DFT results

[r²SCAN+rVV10] glassy C0.44B0.35Si0.21 (mass density 2.629 g cm⁻³) (remark: a learned potential made the glass; this method failed its lab check; its conductivities tend to be low): κAF(300 K) = 1.51 W/(m·K), thermal diffusivity a (T = 300 K) = 0.680 mm²/s
[r²SCAN+rVV10] amorphous Ga41Sn38Zn21 oxide (remark: a learned potential made the glass; this method failed its lab check; its conductivities tend to be low): κAF(300 K) = 0.825 W/(m·K), thermal diffusivity a (T = 300 K) = 0.321 mm²/s
[r²SCAN+rVV10] glassy B–C–H (25 at.% B, 43 at.% C and 32 at.% H, mass density 2.374 g cm⁻³) (remark: a learned potential made the glass; the glass is under strong stress; this method failed its lab check; its conductivities tend to be low): κAF(300 K) = 1.58 W/(m·K), thermal diffusivity a (T = 300 K) = 0.688 mm²/s
[r²SCAN+rVV10] glassy Ge10Sb11Se79 (remark: a learned potential made the glass; this method failed its lab check; its conductivities tend to be low): κAF(300 K) = 0.133 W/(m·K), thermal diffusivity a (T = 300 K) = 0.104 mm²/s
[r²SCAN+rVV10] glassy Si0.5Na0.35Li0.15O1.25 (remark: a learned potential made the glass; this method failed its lab check; its conductivities tend to be low): κAF(300 K) = 0.773 W/(m·K), thermal diffusivity a (T = 300 K) = 0.377 mm²/s
[r²SCAN+rVV10] glassy Ga0.62Zn0.38O1.31 (remark: a learned potential made the glass; this method failed its lab check; its conductivities tend to be low): κAF(300 K) = 0.799 W/(m·K), thermal diffusivity a (T = 300 K) = 0.310 mm²/s
[r²SCAN+rVV10] amorphous Si30Zr27Hf24Al19 oxynitride with 31% N (remark: a learned potential made the glass; this method failed its lab check; its conductivities tend to be low): κAF(300 K) = 0.823 W/(m·K), thermal diffusivity a (T = 300 K) = 0.357 mm²/s
[r²SCAN+rVV10] glassy S19Sb39Se28Te14 (remark: a learned potential made the glass; this method failed its lab check; its conductivities tend to be low): κAF(300 K) = 0.172 W/(m·K), thermal diffusivity a (T = 300 K) = 0.133 mm²/s
[r²SCAN+rVV10] glassy Hf0.61Zr0.21La0.18O1.91 (remark: a learned potential made the glass; this method failed its lab check; its conductivities tend to be low): κAF(300 K) = 0.806 W/(m·K), thermal diffusivity a (T = 300 K) = 0.330 mm²/s
[r²SCAN+rVV10] glassy Zr0.5Bi0.3Ti0.2O1.85 (remark: a learned potential made the glass; this method failed its lab check; its conductivities tend to be low): κAF(300 K) = 0.765 W/(m·K), thermal diffusivity a (T = 300 K) = 0.332 mm²/s
[r²SCAN+rVV10] glassy Si–B–C–H (41 at.% Si, 23 at.% B, 25 at.% C and 11 at.% H, mass density 2.275 g cm⁻³) (remark: a learned potential made the glass; this method failed its lab check; its conductivities tend to be low): κAF(300 K) = 0.836 W/(m·K), thermal diffusivity a (T = 300 K) = 0.427 mm²/s
[r²SCAN+rVV10] glassy In0.55Zn0.35Al0.1O1.325 (remark: a learned potential made the glass; this method failed its lab check; its conductivities tend to be low): κAF(300 K) = 0.757 W/(m·K), thermal diffusivity a (T = 300 K) = 0.298 mm²/s
[r²SCAN+rVV10] glassy Zr0.48Al0.32Hf0.2O1.84 (remark: a learned potential made the glass; this method failed its lab check; its conductivities tend to be low): κAF(300 K) = 0.989 W/(m·K), thermal diffusivity a (T = 300 K) = 0.390 mm²/s
[r²SCAN+rVV10] glassy Si0.8Y0.14Mg0.06OxNy (N/(N+O) = 0.5) (remark: a learned potential made the glass; this method failed its lab check; its conductivities tend to be low): κAF(300 K) = 0.997 W/(m·K), thermal diffusivity a (T = 300 K) = 0.491 mm²/s
[r²SCAN+rVV10] glassy Al0.77La0.23O1.5 (remark: a learned potential made the glass; this method failed its lab check; its conductivities tend to be low): κAF(300 K) = 1.01 W/(m·K), thermal diffusivity a (T = 300 K) = 0.443 mm²/s
[r²SCAN+rVV10] glassy Ge16S43Sb19Te22 (remark: a learned potential made the glass; this method failed its lab check; its conductivities tend to be low): κAF(300 K) = 0.148 W/(m·K), thermal diffusivity a (T = 300 K) = 0.117 mm²/s